Simulation summary

Task: estimate the r2SCAN result for the 151Eu Mössbauer spectrum of EuNiAl9 (space group P63/mmc).
Answer: Eu Mössbauer shift δ (w.r.t. EuF₃) -9.3 mm/s, Mössbauer quadrupole coupling of europium -5.61 mm/s, zz component of the Eu electric-field-gradient tensor in its principal axis system -4.47 ×10²¹ V/m² and Eu quadrupolar asymmetry parameter η_Q 0.00